DFT results

Within r2SCAN shifted to the HSE06 gap, K2Ru(SO4)2·6H2O in #14 is found to have a photon energy at which the direct absorption coefficient reaches 1 μm⁻¹ of 7.27 eV, a calculated absorption edge offset above Eg of 3.14 eV, a photon energy at which the direct absorption coefficient reaches 10 μm⁻¹ of 8.72 eV, a direct-transition absorption coefficient α(589 nm) of 0.00 per μm and an ideal solar conversion efficiency of a 0.5 micron thick PV cell without phonon-assisted absorption of 0.0 %.
Ni3PS in P21/m was studied in DFT (r2SCAN), where its N(EF) equals 0.77 per eV per atom.
Ba3Pd8In in #160 was studied in DFT (r2SCAN), where its volume-normalised absorption cross-section of a small spherical particle in water over 400–700 nm equals 17 μm²/μm³ and its volume-normalised absorption cross-section of a small spherical particle in water over 700–1350 nm equals 4.0 μm²/μm³.
GdMgGa in #189 was studied in DFT (r2SCAN), where its Vzz at the Gd nucleus equals 13.0 ×10²¹ V/m², its Gd-site field-gradient asymmetry parameter equals 0.92, its Gd quadrupolar coupling magnitude equals 400 MHz, its highest zero-field quadrupole resonance frequency of the Gd nuclei equals 226 MHz, its Vzz at the Mg nucleus equals -0.39 ×10²¹ V/m² and its Mg-site field-gradient asymmetry parameter equals 0.65.
Within DFT (r2SCAN), Y3Pd13B2 in #191 is found to have an absorptive part of the interband relative permittivity at 3 eV of 13 and an absorptive part of the interband relative permittivity at 5 eV of 6.0.
Within DFT (r2SCAN), Ta5S8 in #194 is found to have a logarithmic derivative of the magnetic moment with respect to volume of 2.66 and a bulk modulus of 101 GPa.
Within DFT (r2SCAN), Mg15Sn in P-6m2 is found to have an absorptive part of the interband relative permittivity at 3 eV of 3.3 and an absorptive part of the interband relative permittivity at 5 eV of 0.64.
Sc5Se6 in #12 was studied in DFT (r2SCAN), where its mean atoms-in-molecules (AIM) charge on Sc equals 1.67 e and its mean atoms-in-molecules (AIM) charge on Se equals -1.39 e.
Within DFT (r2SCAN), CaYAuSi3 in Fmmm is found to have a formation energy per atom of -0.8 eV atom⁻¹.
Within r2SCAN+rVV10, NH2TeF5 in #4 is found to have a mean atoms-in-molecules (AIM) charge on N of -1.21 e, a mean atoms-in-molecules (AIM) charge on H of 0.47 e, a mean atoms-in-molecules (AIM) charge on Te of 3.65 e and a mean atoms-in-molecules (AIM) charge on F of -0.68 e.
CeSeBr in #14 was studied in r2SCAN+rVV10, where its effective electron mass at 13° to the c direction equals 22 m0 and its me* at 13° from the (100) plane normal equals 46 m0.
Within DFT (r2SCAN), Sc2MgPt2 in P4/mbm is found to have a distance between the nearest scandium and platinum atoms of 2.73 Å and a distance between the nearest magnesium and platinum atoms of 2.87 Å.
Mn2ScTaO6 in #14 was studied in r2SCAN+U, where its elastic constant C11 equals 283 GPa, its elastic constant C12 equals 137 GPa, its elastic constant C13 equals 103 GPa, its elastic constant C22 equals 337 GPa, its elastic constant C23 equals 114 GPa and its elastic constant C33 equals 308 GPa.
Sc5Pt6Al in #71 was studied in DFT (r2SCAN), where its worst-axis resistivity scaling figure of merit ρ0 × λ equals 13.1 ×10⁻¹⁶ Ω m².
Within DFT (r2SCAN), SmIrIn in P-62m is found to have an absorptive part of the interband relative permittivity at 3 eV of 18 and an absorptive part of the interband relative permittivity at 5 eV of 8.2.
CaMg2Pt in #62 was studied in DFT (r2SCAN), where its worst-axis resistivity scaling figure of merit ρ0 × λ equals 21.4 ×10⁻¹⁶ Ω m².
SrGeSe2 in #15 was studied in r2SCAN+rVV10, where its formation energy per atom equals -1.2 eV atom⁻¹.
Within r2SCAN+rVV10 shifted to the HSE06 gap, CsBeP in #12 is found to have a refractive index (589 nm, 30° from c) of 2.25, a RI at 589 nm (vibration direction 47° from a) of 2.66 and a n (E ∥ b, λ = 589 nm) of 2.83.
Rb2TlNpF8 in #119 was studied in DFT (r2SCAN), where its effective electron mass in the c direction equals 20 m0.
Nb2AuB2 in #65 was studied in DFT (r2SCAN), where its CIELAB lightness L* equals 75, its CIELAB a* equals 1, its colour coordinate b* equals 3 and its CIELAB chroma C* equals 3.
Within DFT (r2SCAN), CrPd3Pt4 in I4/mmm is found to have an elastic constant C11 of 291 GPa, an elastic constant C12 of 196 GPa, an elastic constant C13 of 182 GPa, an elastic constant C33 of 276 GPa, an elastic constant C44 of 85.1 GPa and an elastic constant C66 of 112 GPa.
BaCuSi3 in #107 was studied in DFT (r2SCAN), where its occupation n_5p per Ba atom equals 5.9, its occupied Ba 5p band centre relative to EF equals -13.44 eV, its occupation n_3d per Cu atom equals 9.7, its occupied Cu 3d band centre relative to EF equals -3.74 eV, its occupation n_3p per Si atom equals 3.1 and its occupied Si 3p band centre relative to EF equals -3.60 eV.
Within DFT (r2SCAN), MgRh4Ge6 in #121 is found to have a modulus of elasticity in shear of 68.4 GPa, a modulus of elasticity of 177 GPa, a lateral contraction ratio ν of 0.30, a density of 7.72 g/cm³, a bulk modulus of 144 GPa and a universal anisotropy index A^U of 0.27.
Within DFT (r2SCAN), Y4MgAgZn2 in #166 is found to have a worst-axis resistivity scaling figure of merit ρ0 × λ of 22.5 ×10⁻¹⁶ Ω m².